DFT results

Within transition-state theory on ωB97M-V//PBE0-D3(BJ), the gas-phase reaction TiH(NEtMe)3 → Ti(NEtMe)2 + HNEtMe (remark: not checked against measurements; the saddle lies below the separated products; unsure, as CCSD(T) disagrees; the program warned about an electronic state; the products need a change of spin) is found to have a log10 k∞ (s⁻¹) at 200 °C of -8.5, a log10 k∞ (s⁻¹) at 300 °C of -4.6 and a log10 k∞ (s⁻¹) at 400 °C of -1.9.

the gas-phase reaction Nb(NEt2)5 → NbH(NEt2)4 + EtN=CHMe was studied in transition-state theory on r2SCAN-D4//PBE0-D3(BJ) (remark: not checked against measurements), where its log10 k∞ (s⁻¹) at 200 °C equals -2.1, its log10 k∞ (s⁻¹) at 300 °C equals 0.6 and its log10 k∞ (s⁻¹) at 400 °C equals 2.5.

the gas-phase reaction SiH3(OEt) → SiH4 + MeCHO was studied in transition-state theory on ωB97M-V//PBE0-D3(BJ) (remark: not checked against measurements), where its log10 k∞ (s⁻¹) at 200 °C equals -19.2, its log10 k∞ (s⁻¹) at 300 °C equals -13.5 and its log10 k∞ (s⁻¹) at 400 °C equals -9.5.

Within transition-state theory on ωB97M(2)//PBE0-D3(BJ), the gas-phase reaction Se(NiPr2)2 → SeH(NiPr2) + iPrN=CMe2 (remark: not checked against measurements) is found to have a log10 k∞ (s⁻¹) at 200 °C of -5.6, a log10 k∞ (s⁻¹) at 300 °C of -2.3 and a log10 k∞ (s⁻¹) at 400 °C of 0.0.

Within transition-state theory on PBE0-D3(BJ), the gas-phase reaction B(NEt2)3 → B(NHEt)(NEt2)2 + C2H4 (remark: not checked against measurements) is found to have a log10 k∞ (s⁻¹) at 200 °C of -18.8, a log10 k∞ (s⁻¹) at 300 °C of -13.0 and a log10 k∞ (s⁻¹) at 400 °C of -9.0.

the gas-phase reaction AlH2(OtBu) → AlH + tBuOH was studied in transition-state theory on PBE0-D3(BJ) (remark: not checked against measurements), where its log10 k∞ (s⁻¹) at 200 °C equals -17.4, its log10 k∞ (s⁻¹) at 300 °C equals -12.0 and its log10 k∞ (s⁻¹) at 400 °C equals -8.2.

Within transition-state theory on ωB97M(2)//PBE0-D3(BJ), the gas-phase reaction SeH(OMe) → Se + MeOH (remark: not checked against measurements; the products need a change of spin) is found to have a log10 k∞ (s⁻¹) at 200 °C of -5.7, a log10 k∞ (s⁻¹) at 300 °C of -2.4 and a log10 k∞ (s⁻¹) at 400 °C of -0.1.

the gas-phase reaction PH2(OiPr) → PH3 + Me2CO was studied in transition-state theory on PBE0-D3(BJ) (remark: not checked against measurements), where its log10 k∞ (s⁻¹) at 200 °C equals -19.4, its log10 k∞ (s⁻¹) at 300 °C equals -13.7 and its log10 k∞ (s⁻¹) at 400 °C equals -9.7.

the gas-phase reaction SiH3(NMe2) → SiH4 + MeN=CH2 was studied in transition-state theory on r2SCAN-D4//PBE0-D3(BJ) (remark: not checked against measurements), where its log10 k∞ (s⁻¹) at 200 °C equals -20.9, its log10 k∞ (s⁻¹) at 300 °C equals -14.9 and its log10 k∞ (s⁻¹) at 400 °C equals -10.7.

Within transition-state theory on r2SCAN-D4//PBE0-D3(BJ), the gas-phase reaction AsH2(NMe2) → AsH3 + MeN=CH2 (remark: not checked against measurements) is found to have a log10 k∞ (s⁻¹) at 200 °C of -21.8, a log10 k∞ (s⁻¹) at 300 °C of -15.7 and a log10 k∞ (s⁻¹) at 400 °C of -11.3.

Within transition-state theory on CCSD(T)//PBE0-D3(BJ), the gas-phase reaction HfCl3(NEt2) → HfCl3(NHEt) + C2H4 (remark: not checked against measurements) is found to have a log10 k∞ (s⁻¹) at 200 °C of -23.0, a log10 k∞ (s⁻¹) at 300 °C of -16.7 and a log10 k∞ (s⁻¹) at 400 °C of -12.2.

Within transition-state theory on ωB97M-V//PBE0-D3(BJ), the gas-phase reaction AsH2(CF3) → AsH + CHF3 (remark: not checked against measurements; the products need a change of spin) is found to have a log10 k∞ (s⁻¹) at 200 °C of -14.2, a log10 k∞ (s⁻¹) at 300 °C of -9.3 and a log10 k∞ (s⁻¹) at 400 °C of -5.9.

the gas-phase reaction Se(vinyl)2 → SeH(vinyl) + C2H2 was studied in transition-state theory on PBE0-D3(BJ)//ωB97M-V (remark: not checked against measurements), where its log10 k∞ (s⁻¹) at 200 °C equals -21.8, its log10 k∞ (s⁻¹) at 300 °C equals -15.5 and its log10 k∞ (s⁻¹) at 400 °C equals -11.1.

Within transition-state theory on ωB97M-V//PBE0-D3(BJ), the gas-phase reaction Si3H8 → Si(SiH3)2 + H2 (remark: not checked against measurements; the saddle lies below the separated products) is found to have a log10 k∞ (s⁻¹) at 200 °C of -8.4, a log10 k∞ (s⁻¹) at 300 °C of -4.5 and a log10 k∞ (s⁻¹) at 400 °C of -1.8.

Within transition-state theory on PBE0-D3(BJ), the gas-phase reaction AlMe2(vinyl) → AlHMe2 + C2H2 (remark: not checked against measurements; the saddle lies below the separated products) is found to have a log10 k∞ (s⁻¹) at 200 °C of -8.8, a log10 k∞ (s⁻¹) at 300 °C of -4.9 and a log10 k∞ (s⁻¹) at 400 °C of -2.2.

Within transition-state theory on PBE0-D3(BJ), the gas-phase reaction GeMe3(NHEt) → GeHMe3 + HN=CHMe (remark: not checked against measurements) is found to have a log10 k∞ (s⁻¹) at 200 °C of -20.0, a log10 k∞ (s⁻¹) at 300 °C of -14.3 and a log10 k∞ (s⁻¹) at 400 °C of -10.2.

the gas-phase reaction Ca(OiPr)2 → Ca(OH)(OiPr) + propene was studied in transition-state theory on ωB97M-V//PBE0-D3(BJ) (remark: not checked against measurements), where its log10 k∞ (s⁻¹) at 200 °C equals -16.2, its log10 k∞ (s⁻¹) at 300 °C equals -11.0 and its log10 k∞ (s⁻¹) at 400 °C equals -7.4.

the gas-phase reaction SeH(iBu) → SeH2 + Me2C=CH2 was studied in transition-state theory on CCSD(T)//PBE0-D3(BJ) (remark: not checked against measurements), where its log10 k∞ (s⁻¹) at 200 °C equals -15.8, its log10 k∞ (s⁻¹) at 300 °C equals -10.6 and its log10 k∞ (s⁻¹) at 400 °C equals -6.8.

the gas-phase reaction BH2(CF3) → BH + CHF3 was studied in transition-state theory on ωB97M(2)//PBE0-D3(BJ) (remark: not checked against measurements), where its log10 k∞ (s⁻¹) at 200 °C equals -32.3, its log10 k∞ (s⁻¹) at 300 °C equals -24.3 and its log10 k∞ (s⁻¹) at 400 °C equals -18.6.

the gas-phase reaction SnH3(hmds) → SnH2 + SiMe3(NHSiMe3) (hmds: bis(trimethylsilyl)amido) was studied in transition-state theory on ωB97M(2)//PBE0-D3(BJ) (remark: not checked against measurements), where its log10 k∞ (s⁻¹) at 200 °C equals -9.2, its log10 k∞ (s⁻¹) at 300 °C equals -5.3 and its log10 k∞ (s⁻¹) at 400 °C equals -2.6.

Within transition-state theory on PBE0-D3(BJ), the gas-phase reaction SiH2(NHtBu)2 → SiH2(NH2)(NHtBu) + Me2C=CH2 (remark: not checked against measurements) is found to have a log10 k∞ (s⁻¹) at 200 °C of -19.6, a log10 k∞ (s⁻¹) at 300 °C of -13.9 and a log10 k∞ (s⁻¹) at 400 °C of -9.8.

the gas-phase reaction SiH2Cl2 → SiHCl + HCl was studied in transition-state theory on PBE0-D3(BJ) (remark: not checked against measurements; the saddle lies below the separated products), where its log10 k∞ (s⁻¹) at 200 °C equals -16.9, its log10 k∞ (s⁻¹) at 300 °C equals -11.4 and its log10 k∞ (s⁻¹) at 400 °C equals -7.6.

the gas-phase reaction ZrCl3(NHEt) → ZrHCl3 + HN=CHMe was studied in transition-state theory on ωB97M(2)//PBE0-D3(BJ) (remark: not checked against measurements; the saddle lies below the separated products), where its log10 k∞ (s⁻¹) at 200 °C equals -6.6, its log10 k∞ (s⁻¹) at 300 °C equals -2.5 and its log10 k∞ (s⁻¹) at 400 °C equals -0.1.

Within transition-state theory on r2SCAN-D4//PBE0-D3(BJ), the gas-phase reaction AlCl2(NHMe) → AlHCl2 + HN=CH2 (remark: not checked against measurements; the saddle lies below the separated products) is found to have a log10 k∞ (s⁻¹) at 200 °C of -4.7, a log10 k∞ (s⁻¹) at 300 °C of -1.5 and a log10 k∞ (s⁻¹) at 400 °C of 0.7.

Within transition-state theory on CCSD(T)//PBE0-D3(BJ), the gas-phase reaction InMe2(NEt2) → InMe2(NHEt) + C2H4 (remark: not checked against measurements) is found to have a log10 k∞ (s⁻¹) at 200 °C of -15.5, a log10 k∞ (s⁻¹) at 300 °C of -10.4 and a log10 k∞ (s⁻¹) at 400 °C of -6.8.

Within transition-state theory on r2SCAN-D4//PBE0-D3(BJ), the gas-phase reaction Sn(iPr)Cl3 → SnHCl3 + propene (remark: not checked against measurements) is found to have a log10 k∞ (s⁻¹) at 200 °C of -20.0, a log10 k∞ (s⁻¹) at 300 °C of -14.1 and a log10 k∞ (s⁻¹) at 400 °C of -10.0.

Within transition-state theory on ωB97M(2)//PBE0-D3(BJ), the gas-phase reaction ZnH(NEt2) → Zn + HNEt2 (remark: not checked against measurements) is found to have a log10 k∞ (s⁻¹) at 200 °C of -16.4, a log10 k∞ (s⁻¹) at 300 °C of -11.1 and a log10 k∞ (s⁻¹) at 400 °C of -7.4.

Within transition-state theory on PBE0-D3(BJ), the gas-phase reaction Sb(NEt2)3 → SbH(NEt2)2 + EtN=CHMe (remark: not checked against measurements) is found to have a log10 k∞ (s⁻¹) at 200 °C of -13.9, a log10 k∞ (s⁻¹) at 300 °C of -9.1 and a log10 k∞ (s⁻¹) at 400 °C of -5.7.

the gas-phase reaction SbH2(OEt) → SbH2(OH) + C2H4 was studied in transition-state theory on r2SCAN-D4//PBE0-D3(BJ) (remark: not checked against measurements), where its log10 k∞ (s⁻¹) at 200 °C equals -12.4, its log10 k∞ (s⁻¹) at 300 °C equals -7.7 and its log10 k∞ (s⁻¹) at 400 °C equals -4.5.

the gas-phase reaction SnMe3(NHtBu) → SnMe3(NH2) + Me2C=CH2 was studied in transition-state theory on ωB97M(2)//PBE0-D3(BJ) (remark: not checked against measurements), where its log10 k∞ (s⁻¹) at 200 °C equals -16.7, its log10 k∞ (s⁻¹) at 300 °C equals -11.5 and its log10 k∞ (s⁻¹) at 400 °C equals -7.8.

Within transition-state theory on PBE0-D3(BJ), the gas-phase reaction BiH2(OiPr) → BiH3 + Me2CO (remark: not checked against measurements) is found to have a log10 k∞ (s⁻¹) at 200 °C of -7.5, a log10 k∞ (s⁻¹) at 300 °C of -3.9 and a log10 k∞ (s⁻¹) at 400 °C of -1.3.

Within transition-state theory on PBE0-D3(BJ), the gas-phase reaction AlMe2(OMe) → AlHMe2 + HCHO (remark: not checked against measurements; the saddle lies below the separated products) is found to have a log10 k∞ (s⁻¹) at 200 °C of -8.5, a log10 k∞ (s⁻¹) at 300 °C of -4.7 and a log10 k∞ (s⁻¹) at 400 °C of -2.0.